Calculated properties

[r2SCAN] Hf2Ti2VN5 [R-3m], neutral Hf_Ti defect, 40-atom host supercell: mean outward displacement of first-shell atoms from the defect site = 0.040 Å, displacement d_max of the most displaced host atom = 0.201 Å
[r2SCAN] BaPdN [P4_2/mmc], neutral V_N defect, 24-atom host supercell: mean outward displacement of first-shell atoms from the defect site = -0.139 Å, displacement d_max of the most displaced host atom = 0.139 Å
[r2SCAN] Re3SnS4Te4 [R3m], neutral Sn_Te defect (next to 2 Re and 1 Sn), 24-atom host supercell: mean outward displacement of first-shell atoms from the defect site = 0.018 Å, displacement d_max of the most displaced host atom = 0.221 Å
[PBEsol] NbCo7 [Fm-3m], neutral V_Co defect (next to 12 Co), 32-atom host supercell: mean outward displacement of first-shell atoms from the defect site = -0.029 Å, displacement d_max of the most displaced host atom = 0.029 Å
[PBEsol] ordered Zr0.5Ti0.5GeTe [P4mm], neutral Zr_Ti defect, 24-atom host supercell: mean outward displacement of first-shell atoms from the defect site = 0.044 Å, displacement d_max of the most displaced host atom = 0.054 Å
[r2SCAN] Sr2Ag2PBi [P3m1], neutral V_Sr defect (site 2 of 2), 24-atom host supercell: mean outward displacement of first-shell atoms from the defect site = -0.530 Å, displacement d_max of the most displaced host atom = 1.951 Å
[HSE06] ordered ZnS0.6Te0.4 [Cm], neutral Te_Zn defect (site 2 of 5), 30-atom host supercell: mean outward displacement of first-shell atoms from the defect site = 0.321 Å, displacement d_max of the most displaced host atom = 0.425 Å
[PBEsol] PbCdSnTe3 [P1], neutral Cd vacancy (site 1 of 2), 36-atom cell: mean outward displacement of first-shell atoms from the defect site = 0.112 Å, displacement d_max of the most displaced host atom = 0.184 Å
[r2SCAN] Li3BiO4 [P2/c], neutral V_Li defect (site 2 of 3), 32-atom host supercell: mean outward displacement of first-shell atoms from the defect site = 0.114 Å, displacement d_max of the most displaced host atom = 0.261 Å
[r2SCAN] Ga7P3AsSb3 [Cm], neutral V_Ga defect (site 7 of 7), 42-atom host supercell: mean outward displacement of first-shell atoms from the defect site = -0.507 Å, displacement d_max of the most displaced host atom = 2.125 Å
[r2SCAN] SrCa2Pt8Pd [C2/m], neutral V_Pt defect (7-fold site), 36-atom host supercell: mean outward displacement of first-shell atoms from the defect site = -0.033 Å, displacement d_max of the most displaced host atom = 0.135 Å
[r2SCAN] Ti3C2As [P63/mmc], neutral C vacancy, 48-atom cell: mean outward displacement of first-shell atoms from the defect site = 0.078 Å, displacement d_max of the most displaced host atom = 0.086 Å